DFT results

1. SiO2(101) (α-cristobalite, single SiOH: 4.9 nm⁻²), C atom (bonded to 3 H and C; one of 2 alike) of intact adsorbed GaMe2(OiPr), surface concentration Γ = 0.61 nm⁻²: r2SCAN ΔSCF on r2SCAN+rVV10 geometries (remark: its lab check passed, but had no case like this) C 1s BE (vs. E_vac of the adsorbate-free surface, one-point calibration to experiment) 290.08 eV
2. amorphous HfO2 surface with OH at an areal density of 6.7 nm⁻², C atom (in C12H33HfN4; bonded to 2 H, N and C; C-N 1.45 Å, C-C 1.52 Å; one of 3 alike) of reacted Hf(NEtMe)4 (turned into C12H33HfN4 (with H from the slab, on O)), surface concentration Γ = 0.42 nm⁻²: r2SCAN ΔSCF on r2SCAN+rVV10 geometries (remark: its lab check passed, but had no case like this; one small patch, and a learned potential made the glass; other products may be lower) C 1s BE (vs. E_vac of the adsorbate-free surface, one-point calibration to experiment) 289.92 eV
3. OH/NH-terminated β-Si3N4(0001) with 6.0 OH nm⁻² and 6.0 NH nm⁻², C atom (bonded to 3 H and C; 2.7 Å above the adsorbate-free surface's top heavy atom) of intact adsorbed GaEt3, surface concentration Γ = 0.67 nm⁻²: PBEsol ΔSCF on r2SCAN+rVV10 geometries (remark: its lab check passed, but had no case like this; the surface is metastable, as it has a lower form) C 1s BE (vs. E_vac of the adsorbate-free surface, one-point calibration to experiment) 289.28 eV
4. Ru(0001), with a quarter layer of O in hcp hollows (2×2), C atom (bonded to 2 H, C and Zn; C-C 1.53 Å, C-Zn 1.97 Å) of intact adsorbed ZnEt2, coverage 0.57 per nm²: PBEsol ΔSCF on r2SCAN+rVV10 geometries (remark: its lab check passed, but had no case like this; at best metastable, as a reacted form is lower) EB(C 1s) (EF = 0, calibrated to one experimental line) 283.17 eV
5. (1-102) face of alpha-phase Al2O3, hydroxylated to 4.1 terminally bound and 4.1 bridge-bonded OH per nm², C atom (bonded to H and 2 C; 3.2 Å above the adsorbate-free surface's top heavy atom) of intact adsorbed pyridine, surface concentration Γ = 0.82 nm⁻²: PBEsol ΔSCF on r2SCAN+rVV10 geometries C 1s BE (vs. E_vac of the adsorbate-free surface, one-point calibration to experiment) 290.57 eV